[rev-vdW-DF2] Al(N(CH3)2)(CH3)2/γ-TiAl(110) (Al termination) (remark: this method missed its lab check; some starts fell apart, so it may be short-lived): binding energy to the surface (negative if bound) = -1.75 eV, reaction energy to form it from solid aluminum and gaseous CH4, NH3 and H2 = 1.09 eV
[RPA+rSE@PBEsol//r²SCAN+rVV10] clean alpha-phase Al2O3(0001) substrate after HfCl4 adsorption, intact molecule, surface coverage 0.73 nm^-2 (remark: not checked against measurements; at best metastable, as a reacted form is lower in r2SCAN+rVV10): ΔE_ads (negative means binding) = -4.35 eV
[HSE06-D3//r²SCAN+rVV10] atomic O adsorbed on fluorinated rutile GeO2(110), with 5.6 terminal F and 5.6 bridging F per nm², adsorbate surface density 0.93 × 10¹⁸ m⁻² (remark: not checked against measurements; depends on the slab's thickness): ΔE_ads (negative means binding) = -0.33 eV, adsorption energy referenced to half a gas-phase O2 molecule = 2.38 eV
[rev-vdW-DF2] SiMe3Cl adsorbed on W(110), with half a layer of O in threefold hollows (2×1), intact molecule, surface coverage 0.88 nm^-2 (remark: not checked against measurements; at best metastable, as a reacted form is lower in r2SCAN+rVV10): ΔE_ads (negative means binding) = -0.55 eV
[rev-vdW-DF2] Al(CH3)3(ads) on RuAl(100) with Al termination and a precoverage of 14.9 Al/nm², A = 1.07 nm² (remark: this method missed its lab check on clean surfaces; an adsorbed state may be short-lived; the layer is metastable): binding energy to the surface (negative if bound) = -0.59 eV
[rev-vdW-DF2//r²SCAN+rVV10] Cr(CO)6 on Si(100)-(2×1) with each dimer atom capped by a single H, intact molecule, surface coverage 0.85 nm^-2 (remark: not checked against measurements): ΔE_ads (negative means binding) = -0.36 eV
[RPBE//rev-vdW-DF2] Ru(C2H5)Cp(CO)2 adsorbed on Ru(10-11) (remark: the same calculation in rev-vdW-DF2 missed its lab check; some starts fell apart, so it may be short-lived): binding energy to the surface (negative if bound) = -0.69 eV, reaction energy to form it from solid ruthenium and gaseous CH4, H2O and H2 = 11.42 eV
[rev-vdW-DF2] adsorbed F atom on F-precovered Mo(110), precoverage 3.6 × 10¹⁴ cm⁻², A = 1.12 nm² (remark: this method missed its lab check on clean surfaces): binding energy to the surface (negative if bound) = -5.27 eV, change in adsorption energy relative to the clean surface (positive = weaker binding) = -0.09 eV
[RPBE-D3//r²SCAN+rVV10] HBr adsorbate on a substrate-free WS2 monolayer, intact molecule, surface coverage 0.72 nm^-2 (remark: not checked against measurements): ΔE_ads (negative means binding) = -0.22 eV
[HSE06-D3//r²SCAN+rVV10] CF4(ads) on a-SiO2, Si-CH3 site density 4.1 /nm², intact molecule, surface coverage 0.69 nm^-2 (remark: not checked against measurements; one small patch, and a learned potential made the glass): ΔE_ads (negative means binding) = -0.25 eV
[rev-vdW-DF2//r²SCAN+rVV10] SiCl4 on SH/H-terminated Ge(100)-(2×1), one of each per dimer, with the SH groups all on one side of the dimer row, intact molecule, surface coverage 0.78 nm^-2 (remark: not checked against measurements): ΔE_ads (negative means binding) = -0.29 eV
[r²SCAN+rVV10] HBr adsorbed at the a-Si3N4 surface with 4.3 nm⁻² NH2 and 4.3 nm⁻² NH, intact molecule, surface coverage 0.86 nm^-2 (remark: not checked against measurements; one small patch, and a learned potential made the glass; the surface is metastable, as it has a lower form; at best metastable, as a reacted form is lower in r2SCAN+rVV10): ΔE_ads (negative means binding) = -0.33 eV
[optB88-vdW//rev-vdW-DF2] SiH2I2 adsorbed on Si-terminated PtSi(011) (axes b < a < c) (remark: the same calculation in rev-vdW-DF2 missed its lab check): binding energy to the surface (negative if bound) = -0.67 eV, E_f [HI(g)/SiH4(g)/H2(g) reference] = -2.03 eV
[HSE06-D3//r²SCAN+rVV10] NO adsorbed on amorphous InGaZnO4 with 6.9 OH per nm², coverage 0.86 per nm², intact (remark: not checked against measurements; one small patch, and a learned potential made the glass; the surface is metastable, as it has a lower form): ΔE_ads (negative means binding) = -0.25 eV
[optB88-vdW//rev-vdW-DF2] BH3 adsorbed on Rh(111) with an Cl precoverage of 6.0 nm⁻², A = 1.01 nm² (remark: the same calculation in rev-vdW-DF2 missed its lab check on clean surfaces): binding energy to the surface (negative if bound) = -1.87 eV, change in adsorption energy relative to the clean surface (positive = weaker binding) = 0.57 eV
[rev-vdW-DF2//r²SCAN+rVV10] atomic Cl adsorbed on bare β-Ga2O3(010), adsorbate surface density 0.73 × 10¹⁸ m⁻² (remark: not checked against measurements; the gap nearly closes, so it's sensitive to the cell and method; the surface is metastable, as it has a lower form): ΔE_ads (negative means binding) = -2.73 eV, adsorption energy referenced to half a gas-phase Cl2 molecule = -1.31 eV
[RPA+rSE@PBEsol//r²SCAN+rVV10] AlMe3 adsorbed on GaN(0001), with NH2 on three in four of the top Ga atoms and NH3 on the rest, intact molecule, surface coverage 0.95 nm^-2 (remark: not checked against measurements; the slab has an unscreened polarization field; counts from the monomer, though the vapour can be largely dimers): ΔE_ads (negative means binding) = -1.04 eV
[vdW-DF2] Ru(EtCp)2 adsorbed on bare Ni(111), coverage 1.20 per nm², intact (remark: the same calculation in r2SCAN+rVV10 missed its lab check; partly dissociated, with a bond stretched by over 18%): ΔE_ads (negative means binding) = -0.19 eV
[r²SCAN+rVV10] Mo(C6H6)2 adsorbate on the clean (111) surface of copper, intact molecule, surface coverage 1.14 nm^-2 (remark: this method missed its lab check): ΔE_ads (negative means binding) = -1.05 eV
[RPBE-D3//r²SCAN+rVV10] RuCp2 adsorbed on Si0.5Ge0.5(100), with OH on each dimer's Si and H on its Ge, on alternate sides of the row, intact molecule, surface coverage 0.82 nm^-2 (remark: not checked against measurements; one random arrangement of the alloy): ΔE_ads (negative means binding) = -0.77 eV
[r²SCAN+rVV10] TiI4 on clean TiN(100), intact molecule, surface coverage 0.86 nm^-2 (remark: this method missed its lab check): ΔE_ads (negative means binding) = -4.49 eV
[ωB97M-V//r²SCAN+rVV10] AlMeCl2 adsorbed on amorphous HfO2 with 6.7 OH per nm², intact molecule, surface coverage 0.84 nm^-2 (remark: not checked against measurements; partly dissociated, with a bond stretched by over 18%; one small patch, and a learned potential made the glass; counts from the monomer, though the vapour can be largely dimers): ΔE_ads (negative means binding) = -2.77 eV
[optB88-vdW//rev-vdW-DF2] HF adsorbed on Ir(111) (remark: the same calculation in rev-vdW-DF2 missed its lab check): binding energy to the surface (negative if bound) = -0.19 eV
[RPBE-D3//r²SCAN+rVV10] SiCl4 adsorbed on bare monoclinic ZrO2(-111), coverage 0.75 per nm², intact (remark: not checked against measurements; at best metastable, as a reacted form is lower in r2SCAN+rVV10): ΔE_ads (negative means binding) = -1.14 eV
[optB88-vdW//rev-vdW-DF2] SiCl2 adsorbed on Co/Si-terminated CoSi(100) (remark: the same calculation in rev-vdW-DF2 missed its lab check): binding energy to the surface (negative if bound) = -2.29 eV, E_f [HCl(g)/SiH4(g)/H2(g) reference] = -2.54 eV
[optB88-vdW//rev-vdW-DF2] tmeda adsorbed on Si-terminated CoSi2(111) precovered with 16.1 Si per nm², 1.12 nm² cell, tmeda: tetramethylethylenediamine (remark: the same calculation in rev-vdW-DF2 missed its lab check on clean surfaces): binding energy to the surface (negative if bound) = -1.21 eV, change in adsorption energy relative to the clean surface (positive = weaker binding) = 0.49 eV
[optB88-vdW//rev-vdW-DF2] SiCl3I* on Si-terminated NbSi2(10-12) (remark: the same calculation in rev-vdW-DF2 missed its lab check): binding energy to the surface (negative if bound) = -0.62 eV, formation energy (gas-phase reference states: HCl, SiH4, HI, H2) = -3.72 eV
[ωB97M-V//r²SCAN+rVV10] MeOH adsorbed on bare anatase TiO2(101), intact molecule, surface coverage 0.86 nm^-2: ΔE_ads (negative means binding) = -1.17 eV
[ωB97M-V//r²SCAN+rVV10] CF2 adsorbed on a freestanding MoS2 monolayer with one S vacancy per 16 top-layer S sites, intact molecule, surface coverage 0.72 nm^-2 (remark: not checked against measurements): ΔE_ads (negative means binding) = -1.93 eV
[rev-vdW-DF2] Ta(N(CH3)2)5 adsorbate on the Al-terminated Al3Ta(110) slab (remark: this method missed its lab check): binding energy to the surface (negative if bound) = -0.87 eV, reaction energy to form it from solid tantalum and gaseous CH4, NH3 and H2 = 7.64 eV
[ωB97M-V//r²SCAN+rVV10] 1,2,4-triazole adsorbed on bare α-MoO3(010), intact molecule, surface coverage 0.77 nm^-2: ΔE_ads (negative means binding) = -0.39 eV
[r²SCAN+rVV10] SiH2Cl2 on pristine cubic (bixbyite) In2O3(111), intact molecule, surface coverage 0.56 nm^-2 (remark: not checked against measurements; at best metastable, as a reacted form is lower in r2SCAN+rVV10): ΔE_ads (negative means binding) = -0.99 eV